DFT results

α-cristobalite SiO2(101) slab with 4.9 single Si–OH groups per square nanometer of surface, reaction O-Zr(MeCp)2(OMe)* + NH3 → O-Zr(MeCp)2(NH2)* + MeOH (co-reactant's ligand exchange; following O-H* + Zr(MeCp)2Me(OMe) → O-Zr(MeCp)2(OMe)* + CH4; the grafted Zr is bonded to one O of the surface), cell area 1.63 nm² / r²SCAN+rVV10 / final length of the Zr-N bond formed in the reaction: 2.12 Å / final length of the H-O bond formed in the reaction: 1.00 Å